First-principles data

Crystal  Symmetry  Theory  Remark  Bulk modulus [GPa]
CaMgN3Nb  C2  SevenNet-0 (machine-learned potential)  doubtful: the cell is unstable against strain in DFT  130
Fr2Se  Fm-3m  PET-MAD-S 1.6 (machine-learned potential)  -  11
CrZn3Ir5  Imm2  SevenNet-0 (machine-learned potential)  -  191
CdInSSb  R3m  MACE-MPA-0+D3(BJ) (machine-learned potential)  -  48
CaSbSr  I4/mmm  PBEsol  -  34
Ge3La2O2Sc4  I4/mmm  MACE-MPA-0 (machine-learned potential)  -  67
BiCsSn  P6_3mc  PBEsol  -  21
HfIn3Pd4  I4/mmm  SevenNet-0 (machine-learned potential)  doubtful: it relaxed to a cell whose proportions differ from the given one's by over 8%  129